Calculations on the (100) tetragonal CaGa₃Al surface (No. 107) (6.5 Å film) with r2SCAN+SOC yield a density of states within about 0.2 eV of the Fermi energy of 0.458 states/eV per atom.
Calculations on hexagonal NaBC (No. 187) with AM05 yield a bulk elastic modulus of 138 GPa.
Calculations on BaNi3P2 (C2/m) with r2SCAN meta-GGA yield a density of states within about 0.4 eV of the Fermi energy of 0.645 states/eV per atom.
Calculations on tetragonal BaSrCo₄P₈ (No. 123) with MACE-MPA-0 (machine-learned potential) yield a bulk elastic modulus of 94 GPa.
With r2SCANh, we obtain for a neutral Sb vacancy in RbK2SbBr6 (R3) (40-atom cell) a theoretical widest gap in the density of states around EF of 2.408 eV, a theoretical HOMO-LUMO gap of 1.464 eV, a cell spin magnetic moment of 3 μ_B and a maximum local spin moment of 0.369 μ_B.
With EV93, we obtain for MgPb2S2Se (P3m1) an orientationally averaged effective hole mass (harmonic average) of 0.263 m0.
With DFT (PBEsol), we obtain for orthorhombic In₄GaP₄As (No. 44) a cell parameter a of 4.119 Å, a lattice constant b of 4.120 Å, a cell parameter along the c axis of 29.22 Å, a calculated density of 4.875 g/cm^3, a mean nearest-neighbour (NN) spacing of 2.508 Å and a minimum distance between any two atoms of 2.414 Å.
With DFT-LDA, we obtain for the (112̄0) rhombohedral CsICl₆ surface (No. 166) (20.0 Å film) a surface energy σ of 0.10 J/m².
Calculations on monoclinic Bi₂S₃O₁₂ (No. 15) with r2SCAN+rVV10 yield a theoretical widest gap in the density of states around EF of 5.017 eV and a theoretical HOMO-LUMO gap of 5.017 eV.
Calculations on neutral antisite Mg on the Cu sublattice (MgCu) (site 1 of 4) in triclinic Mg₃YCu₈ (No. 1) (36-atom cell, from the pure elements) with r2SCAN meta-GGA yield a defect formation enthalpy ΔHf of 0.71 eV.
With r2SCAN meta-GGA, we obtain for the (110) surface of WPt5Zn4 (P4/mmm) (7.9 Å film) a vacuum work function of 4.82 eV.
With HSE06 hybrid DFT, we obtain for the (110) tetragonal HfNbIn surface (No. 107) (7.5 Å film) a vacuum work function of 4.44 eV.
With HISS, we obtain for SrNiSnGe2 (I4mm) a density of states within about 0.4 eV of the Fermi energy of 0.288 states/eV per atom.
With optB86b-vdW, we obtain for the (001) tetragonal AuCu₂ surface (No. 141) (5.7 Å film) a density of states within about 0.2 eV of the Fermi energy of 0.329 states/eV per atom.
With DFT (PBEsol), we obtain for a neutral Ge vacancy (VGe) (site 1 of 4) in monoclinic RhNi₃Ge₄ (No. 6) (32-atom cell, from the pure elements) a defect formation enthalpy ΔHf of 2.68 eV.
Calculations on neutral antisite In on the Bi sublattice (InBi) in rhombohedral In₅Bi (No. 155) (24-atom cell) with DFT-LDA yield a density of states within about 0.4 eV of the Fermi energy of 0.484 states/eV per atom.